Simulation summary

Within r2SCAN+rVV10, Rb4HgCl6 in R-3c is found to have a zz component of the Cl electric-field-gradient tensor in its principal axis system of 8.32 ×10²¹ V/m², an EFG asymmetry parameter η at the Cl site of 0.14, a Cl quadrupolar coupling constant C_Q (absolute value) of 16.4 MHz and a highest Cl NQR frequency of 8.24 MHz. Rb4N2Br3 in C2/c was studied in r2SCAN+rVV10, where its zz component of the N electric-field-gradient tensor in its principal axis system equals 9.81 ×10²¹ V/m², its EFG asymmetry parameter η at the N site equals 0.01, its N quadrupolar coupling constant C_Q (absolute value) equals 4.85 MHz and its highest N NQR frequency equals 3.65 MHz. Within r²SCAN, Ni4Rh2Zn in C2/m is found to have a zz component of the Rh electric-field-gradient tensor in its principal axis system of -2.72 ×10²¹ V/m², an EFG asymmetry parameter η at the Rh site of 0.45, a zz component of the Zn electric-field-gradient tensor in its principal axis system of 2.65 ×10²¹ V/m², an EFG asymmetry parameter η at the Zn site of 0.19, a Zn quadrupolar coupling constant C_Q (absolute value) of 7.81 MHz and a highest Zn NQR frequency of 2.33 MHz. Within r²SCAN, KV2O4(IO3)3 in Ima2 is found to have a zz component of the K electric-field-gradient tensor in its principal axis system of 1.74 ×10²¹ V/m², an EFG asymmetry parameter η at the K site of 0.10, a K quadrupolar coupling constant C_Q (absolute value) of 2.53 MHz, a highest K NQR frequency of 1.27 MHz, a zz component of the V electric-field-gradient tensor in its principal axis system of 6.78 ×10²¹ V/m² and an EFG asymmetry parameter η at the V site of 0.84.